First-principles data

Q: What does r2SCAN give for an O atom (bonded to 2 In and 1 Ga at 1.93 to 2.21 Å) in amorphous InGaZnO4 (cooled at 3 K/ps) (defect-free, quenched sample 2) (remark: such values missed their lab check; a learned potential made the glass)?
A: The C_Q(¹⁷O) is 4.73 MHz and the quadrupole asymmetry parameter η is 0.64.